Simulation summary

Q: What does r²SCAN give for LiN₂U [I4₁/amd]?
A: The magnitude of m_s(U) with SOC is 0.86 Bohr magnetons.

Task: estimate the r2SCAN+rVV10 result for KMgNpTe₃ [P2₁/m].
Answer: magnitude of m_s(Np) with SOC 3.69 Bohr magnetons

Q: What does r2SCAN+rVV10 give for F₂O₂Yb [C2/m]?
A: The magnitude of m_s(Yb) with SOC is 0.72 Bohr magnetons and the magnitude of m_s(O) with SOC is 0.36 Bohr magnetons.

Q: What does r²SCAN give for BiCoZr₂ [P2₁/m]?
A: The magnitude of m_s(Co) with SOC is 1.18 Bohr magnetons.

Task: estimate the r2SCAN+U result for CuUF6 [P-1].
Answer: magnitude of m_s(Cu) with SOC 0.68 Bohr magnetons, magnitude of m_s(U) with SOC 1.43 Bohr magnetons and net spin moment with SOC 0.90 μB per formula unit

Task: estimate the r²SCAN result for F₈HgLiMg₂ [Cmmm].
Answer: magnitude of m_s(Hg) with SOC 0.33 Bohr magnetons

Task: estimate the r2SCAN+U result for BiK₃O₉Pu₂ [C2].
Answer: magnitude of m_s(Pu) with SOC 1.74 Bohr magnetons

Q: What does r2SCAN+rVV10 give for Ce₂MnSe₆Tl₃ [C2/m]?
A: The magnitude of m_s(Ce) with SOC is 0.60 Bohr magnetons and the magnitude of m_s(Mn) with SOC is 4.45 Bohr magnetons.